Computed values

TiRh2Al [P4/mmm, #123] was studied in PBEsol, where its ΔH_f equals -0.93 eV atom⁻¹.

Within r2SCAN+rVV10, Zn6SeTe5 [Pmm2] is found to have a ΔH_f of -0.57 eV atom⁻¹.

Within PET-OMAD-S (machine-learned potential), Y3TaN4 [Cmmm, #65] is found to have a ΔH_f of -1.75 eV atom⁻¹.

TaPt2Cu [I4/mmm, #139] was studied in r2SCAN, where its ΔH_f equals -0.62 eV atom⁻¹.

Within r2SCAN, NbRh2 [Cmcm, #63] is found to have a ΔH_f of -0.46 eV atom⁻¹.

Within MACE-MPA-0 (machine-learned potential), MgLa2Y [P4mm, #99] is found to have a ΔH_f of -0.04 eV atom⁻¹.

Within PBEsol+D3(BJ), AuAg [Pmma, #51] is found to have a ΔH_f of -0.05 eV atom⁻¹. As measured, Ag0.5Au0.5 (alloy, Fm-3m) has a formation enthalpy of -0.95 kcal/mol (solid solution).

Within vdW-DF3-opt2, PdGaAl [F-43m, #216] is found to have a ΔH_f of -0.52 eV atom⁻¹.

Within MACE-MPA-0 (machine-learned potential), Sc2Se [P6_3mc, #186] is found to have a ΔH_f of -1.00 eV atom⁻¹.

Within LDA, Sr3FeCu2O6 [C2/m, #12] (remark: doubtful: it includes the strain energy of another functional's geometry) is found to have a ΔH_f of -2.17 eV atom⁻¹.

Within PBEsol, RbLiTiF6 [P312, #149] is found to have a ΔH_f of -3.28 eV atom⁻¹.

Sc4As3S [Cmmm, #65] was studied in HSE06 (remark: doubtful: it includes the strain energy of another functional's geometry), where its ΔH_f equals -1.74 eV atom⁻¹.